Computed values

## amorphous SiO2 with a methylated surface, used as a model of SiOCH, having 2.8 Si-CH3 and 1.4 OH per square nanometer, reaction O-H* + Ru(tmm)(CO)3 → O-Ru(CO)3(tmm·H)* (Ru(tmm)(CO)3 = tricarbonyl(trimethylenemethane)ruthenium) at a full inhibitor layer of butylphosphonic acid (bound by BuPO3H2 + OH* → PC4H10O3* + H2O; 0.7 per nm²), 10 Pa gas pressure, 1.45 nm² cell
transition-state theory on r2SCAN+rVV10 results
remark: not checked against measurements; one patch of a glass that a learned potential made; the slab may have a lower form; with estimated vibrations
Arrhenius activation energy of the reaction from the adsorbed state (250 °C): 1.49 eV
log10 of the prefactor of the reaction from the adsorbed state in s⁻¹ (250 °C): 13.1
log10 of the rate constant of the reaction from the adsorbed state in s⁻¹ (250 °C): -1.3
log10 of the reverse rate constant in s⁻¹ (250 °C): 3.5
log10 of the forward rate per site in s⁻¹, ignoring the reverse reaction (250 °C): -10.0

## amorphous Si3N4 with 4.3 NH2 and 4.3 NH per nm², carrying the product of RuO4 → RuO4* (with new covalent bonds), reaction RuO2(μ-O)2* + H2 → (RuO2(μ-O)2·H2)* (with its H-H bond parted), 10 Pa gas pressure, 1.16 nm² cell
transition-state theory on rev-vdW-DF2//r2SCAN+rVV10 results
remark: not checked against measurements; a spin crossing wasn't calculated; its edge-sharing tetrahedra may be unusually reactive; one patch of a glass that a learned potential made; the precursor's own reaction is doubtful; the slab has a lower form
Arrhenius activation energy of the reaction from the adsorbed state (250 °C): 0.50 eV
log10 of the rate constant of the reaction from the adsorbed state in s⁻¹ (250 °C): 5.5
log10 of the reverse rate constant in s⁻¹ (250 °C): -8.4
log10 of the reaction probability per collision (250 °C): -7.5